We ran transition-state theory on rev-vdW-DF2//r2SCAN+rVV10 on MoCl5 adsorbed on a full inhibitor layer of 1,3-diisopropylimidazol-2-ylidene (bound by IiPr → C9H15N2* + ½ H2; 1.7 per nm²), less one molecule per cell, on clean TiN(100) (surface cell area 1.78 nm², p = 10 Pa) (remark: not checked against measurements; its electronic state is in doubt; with estimated vibrations) and found that its log10 θeq of the intact molecule at 400 °C, neglecting reactions is 0.0. We ran rev-vdW-DF2//r2SCAN+rVV10 on tricarbonyl(1,3-cyclohexadiene)ruthenium adsorbed on a full inhibitor layer of 3-hexyne (bound by hexyne → C6H9* + ½ H2; 2.7 per nm²) on bare (111) face of copper (slab cell with a surface area of 1.48 nm²) (remark: not checked against measurements) and found that its molecular adsorption energy, E(surface + molecule) − E(surface) − E(molecule) is -0.40 eV. We ran transition-state theory on HSE06-D3(BJ)//r2SCAN+rVV10 on the reaction O-H* + ZnEt2 → O-ZnEt* + C2H6 (ZnEt2 = diethylzinc) at a full inhibitor layer of (dimethylamino)trimethylsilane (bound by SiMe3(NMe2) + H* → SiC3H9* + C2H7N; 2.7 per nm²) on a-Al₂O₃ (7.2 OH/nm²) (surface cell area 1.11 nm², p = 10 Pa) (remark: not checked against measurements; one patch of a glass that a learned potential made; the slab has a lower form; with estimated vibrations) and found that its Arrhenius activation energy at 250 °C, relative to the adsorbed state is 0.67 eV, its log10(k/s⁻¹) from the adsorbed state at 250 °C is 5.7, its log10(k_−1/s⁻¹) for the reverse step at 250 °C is -2.5 and its log10 of the reaction probability at 250 °C is -4.8. When the reaction O-H* + AlH3(NMe3) → O-AlH2(NMe3)* + H2 (AlH3(NMe3) = trihydrido(trimethylamine)aluminium) on a-SiO₂ (4.1 OH/nm²) (slab cell with a surface area of 1.45 nm²) is calculated with HSE06-D3(BJ)//r2SCAN+rVV10 (remark: not checked against measurements; one patch of a glass that a learned potential made; the slab has a lower form), the reaction energy from the separated reactants to the adsorbed products is -2.33 eV, the overall reaction energy, separated reactants to separated products is -2.25 eV and the desorption energy of the gaseous by-product is 0.09 eV. We ran transition-state theory on optB88-vdW//r2SCAN+rVV10 on (2,4-dimethylpentadienyl)(ethylcyclopentadienyl)ruthenium adsorbed on a full inhibitor layer of ethanol (bound by EtOH → C2H5O* + ½ H2; 5.7 per nm²) on bare (0001) face of ruthenium (slab cell with a surface area of 1.57 nm²) (remark: not checked against measurements; with estimated vibrations) and found that its log10 of the molecular desorption rate constant in s⁻¹ at 150 °C is 11.0 and its log10 of the molecular desorption rate constant in s⁻¹ at 250 °C is 12.6. We ran transition-state theory on optB88-vdW//r2SCAN+rVV10 on the reaction O-[C3H9Si]* + HfCl4 → O-HfCl3* + [C3H9Si]Cl at a full inhibitor layer of (dimethylamino)trimethylsilane (bound by SiMe3(NMe2) + H* → SiC3H9* + C2H7N; 3.1 per nm²) on surface-hydroxylated (1̄11)-oriented monoclinic HfO₂ carrying 2.3 terminally bound and 2.3 bridged OH per nm² (surface cell area 1.31 nm², p = 10 Pa) (remark: not checked against measurements; a higher saddle may lie on the way; with estimated vibrations) and found that its Arrhenius activation energy at 250 °C, relative to the adsorbed state is 2.61 eV, its log10(k/s⁻¹) from the adsorbed state at 250 °C is -14.0 and its log10 of the reaction probability at 250 °C is -27.4. We ran r2SCAN+rVV10 on MoF6 adsorbed on a full inhibitor layer of butanethiol (bound by BuSH → C4H9S* + ½ H2; 6.1 per nm²), less one molecule per cell, on bare (110) face of tungsten (slab cell with a surface area of 1.48 nm²) (remark: not checked against measurements; the inhibitors move aside, over an unknown barrier; the reference layer relaxed to a lower form) and found that its molecular adsorption energy, E(surface + molecule) − E(surface) − E(molecule) is -3.65 eV. We ran r2SCAN+rVV10 on the reaction C2H5O* + H2O → EtOH + OH* at a full inhibitor layer of ethanol (bound by EtOH + OH* → C2H5O* + H2O; 3.4 per nm²) on amorphous WO3 with 4.1 OH per nm² (a model of tungsten's native oxide) (1.46 nm² cell) (remark: this method missed its lab check on layers' densities and losses; one patch of a glass that a learned potential made) and found that its reaction energy from the separated reactants to the adsorbed products is 0.16 eV, its overall reaction energy, separated reactants to separated products is 0.33 eV, its reaction energy from the separated reactants to the separated products, with the surface annealed is 0.12 eV and its desorption energy of the gaseous by-product is 0.17 eV.